Simulation summary

Formula & Space group & Case & Method & Theoretical E$_g$ [eV] \\
\hline
BiGa$_2$Mg$_5$ & I4/mmm, #139 & - & HSE06 & 0.00 \\
C6H14Cl4CoSb2 & P21/c & - & r2SCAN+D3(BJ) & 2.16 \\
FeGe$_2$Sc$_2$Zn$_4$ & I4/mmm, #139 & - & HSE06 & 0.00 \\
WOF$_4$ (tungsten oxide tetrafluoride) & C2/c, #15 & at the lattice parameters of ReOF$_4$ & PBEsol & 4.47 \\